Computed values

| Crystal | System | Method | Remark | log10 γ (reaction probability per gas-phase collision with the surface, no blocking by the layer, 300 °C) |
|---|---|---|---|---|
| reaction H2O* → OH* + H* on Ru/Si-terminated CsCl-type RuSi(110) precovered with 13.4 O per nm² | surface cell area 0.97 nm² | harmonic transition-state theory on optB88-vdW//rev-vdW-DF2 | the same calculation in rev-vdW-DF2 missed its lab check on clean surfaces' barriers; the layer has a lower arrangement that the search missed; the surface itself rearranges; the layer rearranges into a higher form than its reference, and a lower one may exist; may include a further rebuilding of the surface; any barrier to entering the layer is left out | -3.4 |
| reaction Pt(CH3)2(CO)2* → Pt(CH2)(CH3)(CO)2* + H* on Si-terminated PtSi(011) (axes b < a < c) precovered with 3.8 CH3 per nm² | surface cell area 1.58 nm² | harmonic transition-state theory on RPBE//rev-vdW-DF2 | may be too fast, as any rise to the separated fragments isn't counted | -18.6 |
| reaction Rh(MeCp)(chd)* → Rh(cyclo[C(CH2)CHCHCHCH])(chd)* + H* on Rh(211) precovered with 11.2 H per nm² | 1.78 nm² cell, chd: 1,3-cyclohexadiene | harmonic transition-state theory on rev-vdW-DF2 | this method missed its lab check on clean surfaces' barriers; the saddle has no imaginary mode on a rigid slab; may be too fast, as any rise to the separated fragments isn't counted | 0.0 |
| reaction HCl* → Cl* + H* on Si-terminated NbSi2(10-12) precovered with 13.7 F per nm² | surface cell area 1.53 nm² | harmonic transition-state theory on r2SCAN+rVV10//rev-vdW-DF2 | the same calculation in rev-vdW-DF2 missed its lab check on clean surfaces' barriers; the surface itself rearranges; the layer rearranges into a higher form than its reference, and a lower one may exist; may include a further rebuilding of the surface; any barrier to entering the layer is left out | -3.3 |
| the reaction SiH2I2* → SiH2I* + I* on Si-terminated tetragonal MoSi2(112) precovered with 8.1 Cl per nm² | 1.24 nm² cell | harmonic transition-state theory on rev-vdW-DF2 | this method missed its lab check on clean surfaces' barriers; the layer has a lower arrangement that the search missed; the surface itself rearranges; the layer rearranges into a higher form than its reference, and a lower one may exist; may include a further rebuilding of the surface; the barrier may be too low, as DFT didn't follow the whole path | -19.9 |
| reaction Cu(dmap)2* → Cu(dmap)* + dmap* on Al-terminated θ-CuAl2(001) precovered with 16.4 H per nm² | 1.83 nm² cell, dmap: 1-dimethylamino-2-propoxide | harmonic transition-state theory on rev-vdW-DF2 | this method missed its lab check on clean surfaces' barriers; the surface itself rearranges; the layer rearranges into a higher form than its reference, and a lower one may exist; may include a further rebuilding of the surface; may be too fast, as any rise to the separated fragments isn't counted | 0.0 |
| (CH3)2NNH2* decomposition into N(CH3)2* and NH2* on the Ir(111) surface carrying 3.1 acac groups per nm² | 1.61 nm² cell, acac: acetylacetonate | harmonic transition-state theory on r2SCAN+rVV10//rev-vdW-DF2 | the same calculation in rev-vdW-DF2 missed its lab check on clean surfaces' barriers; the layer has a lower arrangement that the search missed; the layer rearranges into a higher form than its reference, and a lower one may exist; the search may have missed a lower arrangement of the layer; any barrier to entering the layer is left out; may be too fast, as any rise to the separated fragments isn't counted | -1.5 |
| SiH4* → SiH3* + H* step on Ni/Si-terminated NiSi(111) carrying 1.3 preadsorbed N,N'-diisopropylacetamidinate (iPr-amd) ligands per nm² | 1.54 nm² cell, iPr-amd: N,N'-diisopropylacetamidinate | harmonic transition-state theory on rev-vdW-DF2 | this method missed its lab check on clean surfaces' barriers; any barrier to entering the layer is left out; no saddle was found on the path | -1.3 |